Calculated properties

Compound & Symmetry & Functional & Result \\
\hline
Y4MgRh5 & P4/mmm & r2SCAN & elastic constant (C11) 182 GPa; elastic constant (C12) 85.7 GPa; elastic constant (C13) 82.2 GPa; elastic constant (C33) 195 GPa; elastic constant (C44) 41.3 GPa; elastic constant (C66) 45.6 GPa \\
Rb$_{4}$KNp$_{3}$O$_{12}$ & I4/mmm & r²SCAN+U & volume 17 Å³/atom \\
Mg7Ag5In & Imm2 & r2SCAN & interband ε2 (0.5 eV) 175; interband ε2 (0.75 eV) 133; interband ε2 (1 eV) 77; interband ε2 (1.25 eV) 56; interband ε2 (1.5 eV) 31; interband ε2 (2 eV) 15 \\
Ba$_{2}$PtSnO$_{6}$ & R$\bar{3}$m & r2SCAN & electron density of states mass 2.3 m_e; effective density of conduction states at 300 K 8.8e+19 per cm³; distance to the next conduction band 1.23 eV; hole mass 4.0 m_e; hole density of states mass 8.9 m_e; effective density of valence states at 300 K 6.6e+20 per cm³ \\
Ba7SnBi2O2 & I4/mmm & r²SCAN+rVV10 & field gradient Vzz (O) 2.62 ×10²¹ V/m²; field gradient's asymmetry (O) 0.00; quadrupole coupling size (O) 1.62 MHz; highest NQR line (O) 0.486 MHz \\
Sr$_{2}$AlVO$_{6}$ & Fm$\bar{3}$m & r2SCAN & mean electron effective mass 1.50 m_e \\
Ti$_{8}$AgZn$_{3}$ & P4/mmm & r2SCAN & mean Bader basin volume (Ti) 13.7 Å³; mean Bader basin volume (Ag) 22.3 Å³; mean Bader basin volume (Zn) 19.4 Å³ \\
Sr & P63/mmc & r2SCAN & plasma frequency 2.03 eV; rms Fermi velocity 2.63 ×10⁵ m/s; resistivity times mean free path 41.4 ×10⁻¹⁶ Ω m²; lowest plasma frequency 1.86 eV; highest plasma frequency 2.34 eV; resistivity times mean free path along best axis 37.0 ×10⁻¹⁶ Ω m² \\
Ba$_{2}$NiPd$_{3}$Sn$_{4}$ & P$\bar{4}$m2 & r2SCAN & volume 24 Å³/atom \\
KCaVCl$_{6}$ & P$\bar{3}$1c & r²SCAN+U+rVV10 shifted to the HSE06 gap & refractive index at 589 nm (across c) 1.72; refractive index at 589 nm (along c) 1.70 \\
TlSr$_{2}$SbO$_{6}$ & P2$_{1}$/c & r2SCAN & volume 14 Å³/atom \\
LiAcNbN$_{3}$ & C2/c & HSE06 & calculated band gap 1.8 eV \\